Simulation summary

| compound | symmetry | system | functional | result |
|---|---|---|---|---|
| Rb₃KAu₆S₅ | P31m | Mössbauer hyperfine parameters of 197Au | r2SCAN+rVV10 | quadrupole splitting (Au) -5.65 mm/s; field gradient Vzz (Au) -53.2 ×10²¹ V/m²; field gradient's asymmetry (Au) 0.11 |
| orthorhombic Ni₄B₃ | - | - | r²SCAN | least unscreened plasma energy over polarisations 2.35 eV; lowest plasmon 23.90 eV |